Calculated properties

crystal; symmetry; case; theory; remark; highest zone-center phonon frequency [cm-1]
Sc2ZnAl3; R-3m; -; HSE06 hybrid DFT; without LO-TO splitting; 439
CsClF; I4/mmm; -; DFT (PBEsol); without LO-TO splitting; 410
CdZn4S3Se2; R3m; in the MgZn4S3Se2 lattice; r2SCAN meta-GGA; without LO-TO splitting; 347
Ti6SiSn2; P-62m; -; PET-MAD-S 1.6 (machine-learned potential); without LO-TO splitting; 452
BAl2N3; Cc; -; DFT (PBEsol); without LO-TO splitting; 848
Hf2TaC2N; I4mm; -; PET-OMAD-S (machine-learned potential); without LO-TO splitting; 654
bismuth indate; R3c; -; DFT (PBEsol); without LO-TO splitting; 587
Na5NCl2; R-3m; -; PET-MAD-S 1.6 (machine-learned potential); without LO-TO splitting; 439
ZrTi2Pd3Si3; P3m1; -; HSE06 hybrid DFT; without LO-TO splitting; 326
Si2CGe; Fmm2; -2.4% uniaxial strain along [001], other dimensions held; MACE-MPA-0 (machine-learned potential); without LO-TO splitting; 498
Zr2ZnN; R-3m; -; r2SCAN meta-GGA; without LO-TO splitting; 503
Cs2RbMg3H9; R-3m; -3% uniaxial strain parallel to [11-20]; r2SCAN meta-GGA; without LO-TO splitting; 1291
Nb3Co4Cu; I4/mmm; in the Nb3Ru4Cu lattice; DFT (PBEsol); without LO-TO splitting; 195
SnGeSiO6; P312; -; rigid-ion Morse (force field); without LO-TO splitting; 912
Ti2Rh; I4/mmm; -2.4% isotropic strain within the (001) plane; r2SCAN meta-GGA; without LO-TO splitting; 353
FrScO2; I-42d; -; PET-MAD-S 1.6+D3(BJ) (machine-learned potential); without LO-TO splitting; 776